Simulation summary

Q: What does PBEsol ΔSCF on r2SCAN+rVV10 geometries give for a Co atom (bonded to H and 6 C, and to 2 Si of the surface) of intact adsorbed CoCp2 on bare NiSi(010), in the setting Pnma, whose b is the shortest axis (coverage 0.89 per nm²) (remark: not checked against measurements; the thin slab distorts; the surface is metastable, as it has a lower form; partly dissociated, with a bond stretched by over 18%; a bond of the surface opens; less sure for a transition metal in a compound)?
A: The core-level Co 2p3/2 binding-energy shift (relative to Co bonded to 7 C in gaseous CoCp(CO)2, after adding the adsorbate-free surface's work function) is -3.02 eV.

Task: estimate the r2SCAN on r2SCAN+rVV10 geometries result for an N atom (bonded to O and Si of the surface; accepting an H bond from O) of adsorbed atomic N on amorphous SiO2 bearing 4.1 OH groups per square nanometer (surface coverage 0.69 nm⁻²) (remark: one small patch, and a learned potential made the glass; the surface is metastable, as it has a lower form; a bond of the surface opens).
Answer: Bader atomic charge q(N) in the electronic ground state -0.65 e and spin magnetic moment localised on the nitrogen site in the ground state (GS) 0.51 μ_B

Q: What does rev-vdW-DF2 give for H2O* → OH* + H* on Si-terminated PtSi(011) (b < a < c) with 7.6 O nm⁻² preadsorbed (1.58 nm² surface supercell) (remark: this method missed its lab check on clean surfaces' barriers; the surface itself rearranges; the layer rearranges into a lower form than its reference; the layer has a lower arrangement that the search missed; counts from the reactant's rearranged layer; may include a further rebuilding of the surface)?
A: The E_TS − E_IS, with the adsorbed reactant as initial state is 0.64 eV.

Q: What does ωB97X-D3(BJ) give for the transition state for the gas-phase ligand-exchange reaction HfH(CH3O)3 + SiH4 → HfH2(CH3O)2 + SiH3OCH3 (along the singlet reaction coordinate)?
A: The distance between the Hf and O atoms of the bond being broken is 2.13 Å, the Mayer bond order of the breaking Hf–O bond is 0.51, the distance between the Si and H atoms of the bond being broken is 1.64 Å, the Mayer bond order of the breaking Si–H bond is 0.58, the length of the forming Hf–H bond is 2.03 Å and the Mayer bond order between the bond-forming Hf and H atoms is 0.33.